First-principles data

Calculations on monoclinic Li3AgH4Se2S2 in P2, no. 3 (periodic 2/2 multilayer) with DFT-HSE06 yield a ΔE_f of -0.63 eV/atom.
Calculations on orthorhombic YNi2In in Pmma, no. 51 with HISS yield a DOS within ~0.4 eV of E_F of 0.419 states/eV per atom.
Calculations on WV4Al in F-43m with PBEsol+DMFT yield a largest persistent d-electron local moment in the paramagnet of 0.285 μB, a largest instantaneous d-shell magnetic moment of 1.864 μB and a ratio of the quasiparticle effective mass to the band mass of 1.236.
With rev-vdW-DF2, we obtain for rhombohedral NbWS4 in R-3m, no. 166 (periodic 2/2 multilayer) a ΔE_f of -0.92 eV/atom.
Calculations on tetragonal Ta4MnP in P4/mcc, no. 124 with DFT (LDA) yield a theoretical band gap of 0.00 eV.
With rVV10, we obtain for an atomically thin sheet of LuOBr an electron affinity χ of 3.50 eV.
Calculations on a sheet of Ni3GeTe2 (two layers, turned 180°, Te over Te) with MS-B86bl yield a workfunction of 4.14 eV.
With DFT-PBEsol, we obtain for triclinic Cd3Zn3SeSTe4 in P1, no. 1 (periodic 2/2 multilayer) (remark: doubtful: the gap is so narrow that the bands may be inverted) an effective mass of electrons of 0.06 m₀.
Calculations on trigonal Ag2AlGaS4 in P3m1, no. 156 (periodic 2/2 multilayer) with DFT-r2SCAN yield an average volume per atom of 18.6 Å³/atom.
With PBEsol+DMFT, we obtain for tetragonal Fe2Pt3Co in P4/mmm, no. 123 a largest persistent d-electron local moment in the paramagnet of 2.666 μB and a largest instantaneous d-shell magnetic moment of 2.873 μB.
Calculations on hexagonal Hf2Ru2SiGe in P-6m2, no. 187 (periodic 2/2 multilayer) with MS-B86bl yield a DOS within ~0.4 eV of E_F of 0.637 states/eV per atom.
Calculations on FeCoC in P21212 (2 + 2 superlattice) with DFT-HSE06 (remark: doubtful: the cell isn't fully relaxed) yield a DOS within ~0.4 eV of E_F of 0.230 states/eV per atom, a spin polarization near the Fermi level of -30.23 % and a max. atomic spin moment m_s of 2.346 μB.
Calculations on W2Rh4CuNi in P4/mmm (1 + 1 superlattice) with DFT-PBEsol yield an average volume per atom of 13.4 Å³/atom.
With PET-OMat-S (machine-learned potential), we obtain for cubic TiRhCu4 in F-43m, no. 216 an isotropic aggregate V_P of 5.149 km s⁻¹, a v_t (polycrystal) of 2.511 km s⁻¹ and a θ_D^el of 358.5 K.
Calculations on tetragonal LaYCo2Bi4 in P4mm, no. 99 (periodic 1/1 multilayer) with PBEsol+DMFT yield a theoretical band gap of 0.00 eV.
With DFT-r2SCAN, we obtain for tetragonal ZrTiMn2Co2Ga2 in P-4m2, no. 115 (periodic 1/1 multilayer) a total magnetic moment per atom of 1.10 μB/atom.
Calculations on tetragonal AgHfZrPd in P4mm, no. 99 with DFT-PBEsol yield an average volume per atom of 18.4 Å³/atom.
With PET-OMAD-S (machine-learned potential), we obtain for monoclinic CuAuAgIn in P2_1/m, no. 11 (periodic 2/2 multilayer) an average volume per atom of 16.5 Å³/atom.
With DFT-HSE06, we obtain for AlB2-type NbB2 a DOS within ~0.4 eV of E_F of 0.286 states/eV per atom.
With MACE-MPA-0 (machine-learned potential), we obtain for orthorhombic BaSrGa6Al2 in Pmn2_1, no. 31 (periodic 2/2 multilayer) a ΔE_f of -0.39 eV/atom.
With DFT-r2SCAN, we obtain for Sr4Ag4AsPBi2 in P3m1 (1 + 1 superlattice) a theoretical band gap of 0.00 eV.
Calculations on ZrNi2Ge2 in I4/mmm with SevenNet-l3i5 (machine-learned potential) yield an incompressibility of 152 GPa.
Calculations on rhombohedral K2TaNbO6 in R3m, no. 160 (periodic 2/2 multilayer) with DFT-PBEsol yield a theoretical band gap of 2.06 eV. Experiment gives KTa0.5Nb0.5O3 (alloy) a band gap of 3.6 eV.
Calculations on trigonal ZrVTe4 in P-3m1, no. 164 (periodic 1/1 multilayer) with BEEF-vdW yield a theoretical band gap of 0.00 eV.